First-principles data

r2SCAN meta-GGA run on WMo2Ge6 (Immm, no. 71), (010) facet, 4.1 Å thick film finished: N(E) within ~0.2 eV of E_F = 1.122 states/eV per atom
DFT (PBEsol) run on SrLaAgIn (F-43m, no. 216), (110) facet, 11.0 Å thick film finished: electron work function = 2.96 eV
DFT (PBEsol) run on YCuOSe (P4/nmm, no. 129) finished: formation enthalpy = -2.02 eV/atom
GW (G0W0@r2SCAN) run on Sc3GaAlN5 (R3m, no. 160), phosphorus at the nitrogen position (site 4 of 5), substituted fraction x = 1/20 finished: calculated max. energy gap near E_F = 1.413 eV, calculated energy gap between occupied and unoccupied states = 1.413 eV